Calculations on Sm2SrSe4 in I-42d with the study of doping limits (r2SCAN+rVV10, against HSE06's band edges) yield an n-type Fermi-level limit below E_C of 0.26 eV and an E_pin(p-type) − E_VBM of 1.07 eV.
Calculations on Ti7VSi8O28 in C2 with r2SCAN+U yield a density ρ of 3.63 g cm⁻³ and an energy above the convex hull of competing phases of 15 meV/atom.
With r2SCAN, we obtain for La5Ge6 in Cmmm a V/N of 26.2 Å³ per atom.
Calculations on a (20-21)-oriented surface of Au5Ca3 in P-62m with r2SCAN yield a surface energy of 0.78 J m-2.
Calculations on TiGa15Zn8O32 in R-3m with r2SCANh yield a calculated band gap E_g of 0.87 eV.
Calculations on a (211)-oriented surface of Y4As3 in I-43d with RPBE yield a RPBE adsorption energy of O of -3.192 eV.
Calculations on a (331)-oriented surface of WCsN2 in Fd-3m with r2SCAN yield a surface energy of 0.59 J m-2.
Calculations on the (107) surface of CaSb2Se2F4 in I4/mmm with r2SCAN yield a surface energy of 0.17 J m-2.
With r2SCAN+rVV10, we obtain for Na2Sn2Se3 in I213 a lowest formation energy of an A_B + B_A antisite defect pair of 0.09 eV.
Calculations on ZnGa2SiP4 in I-42m with r2SCAN yield a magnetization M of 0.00 μB per atom.
With r2SCAN, we obtain for FeMn2GeN in P4/mmm a largest site-resolved magnetic moment of 3.11 μ_B, a net magnetization of 0.51 T, an absolute DOS spin polarization at E_F of 6 % and an energy by which FM order is favored over the best competing order of -142 meV per magnetic atom.
Calculations on AlCd2AgO4 in I-42m with HSE06 with spin-orbit coupling where it matters, over all directions yield a m_e* of 0.29 m_e.
With r2SCAN, we obtain for ScGdS3 in Pnma a bulk modulus B of 80 GPa.
Calculations on InGa3N4 in P-43m with TASK yield a calculated TASK band gap indirectness (E_dir − E_g) of 0.00 eV.
With r2SCAN, we obtain for Ga8Cu3Ni2 in R-3m a formation energy per atom of -0.22 eV per atom.
With r2SCAN+rVV10, we obtain for Pb2Y2O7 in Fd-3m a magnetization M of 0.00 μB per atom.
With r2SCAN, we obtain for a (120)-oriented surface of ZnCu2SiTe2S2 in C2 a surface energy of 0.40 J m-2.
Calculations on Al3Nb2Hf3 in P6_3/mcm with r2SCAN yield a Wulff-shape surface energy Σγ_hkl A_hkl/ΣA_hkl of 2.21 J m-2, a largest {hkl} Wulff area fraction of 38 %, an equilibrium morphology flatness of 1.01, an elongation ratio of the Wulff shape of 1, an equilibrium morphology sphericity of 0.98 and a 5 nm particle formation energy of -0.076 eV per atom.
Calculations on Ti8C3N in P6_3mc with r2SCAN yield an elongation ratio of the Wulff shape of 1.04, an equilibrium morphology flatness of 1, a Wulff-shape surface energy Σγ_hkl A_hkl/ΣA_hkl of 2.375 J m-2, a 5 nm particle formation energy of -0.651 eV per atom and an equilibrium morphology sphericity of 0.95.
With r2SCAN+U, we obtain for double perovskite MoZnBa2O6 a G of 63 GPa and a Young's modulus of 164 GPa.
With r2SCAN, we obtain for BiPd2Lu5 in I4/mcm a formation energy per atom of -0.73 eV per atom.
With the study of a defect (r2SCAN+rVV10, against HSE06's band edges), we obtain for interstitial S in AgCuIn2Te2Se2 in C2 a defect formation energy E_f (E_F at midgap, most favorable chemical potentials) of 1.51 eV and an interstitial formation energy at mid-gap (elemental reference) of 0.97 eV.
Calculations on ErFe3Co2 in P6/mmm with r2SCAN yield a density ρ of 8.78 g cm⁻³, an energy above the convex hull of competing phases of 58 meV/atom and a DOS at E_F of 0.54 per eV per atom.
Calculations on the (100) surface of Mg6NiO8 in Fm-3m (no spin) with r2SCAN+U yield a surface energy of 1.18 J m-2.